Computed values

[PBE+D3(BJ)] WMoS2Se2 (Pm), -1.5% biaxial strain in the (001) plane (remark: doubtful): mean electron effective mass = 0.50 m_e
[rVV10] BN (P6_3/mmc), +1.2% biaxial strain parallel to (0001): mean electron effective mass = 0.56 m_e
[DFT-r2SCAN] Sc4YN5 (I4/m) (remark: doubtful): mean electron effective mass = 0.24 m_e
[PBE+D3(BJ)] W4S5Te3 (Pm) (remark: doubtful: the gap is so narrow that the bands may be inverted): mean electron effective mass = 0.42 m_e
[GLLB-SC] TiSi3O8 (C2/m), on the lattice of GeSi3O8: mean electron effective mass = 2.57 m_e
[DFT-PBE] InScYN3 (P3m1), [11-20]–[1-100] shear strain: +4.5%: mean electron effective mass = 0.46 m_e
[DFT-r2SCAN] AlGa5N6 (P3m1): mean electron effective mass = 0.21 m_e
[BLYP+D3] stishovite (SiO2), P = 8 GPa: mean electron effective mass = 0.50 m_e; vs experiment: SiO2 (amorphous): electron mass 0.5 m_e (film, tunnelling effective mass, thermally grown thin oxide, Fowler-Nordheim tunnelling)